Calculated properties

We ran WC on inverse Heusler CoGeMn₂ in F4̄3m (remark: doubtful) and found that its density of states within about 0.4 eV of the Fermi energy is 0.775 states/eV per atom, its electron spin polarization in an energy window around EF is 64.41 % and its largest atomic spin magnetic moment is 2.628 μ_B.

We ran HSE06 hybrid DFT on a neutral native Te interstitial in AgPt₂Te₃ in P3̄m1 (cell size N_atoms = 36) (remark: doubtful: a label or description may not fit the structure that was computed) and found that its density of states within about 0.4 eV of the Fermi energy is 0.209 states/eV per atom.

We ran BEEF-vdW on a neutral Zn-on-Ga antisite in TiAuZnGa in Pmmm (32-atom cell) and found that its density of states within about 0.4 eV of the Fermi energy is 0.658 states/eV per atom.

When Li2Cd2Ti in P4/m is calculated with GGA-PBEsol, the density of states within about 0.4 eV of the Fermi energy is 0.703 states/eV per atom, the electron spin polarization in an energy window around EF is 32.75 % and the largest atomic spin magnetic moment is 1.464 μ_B.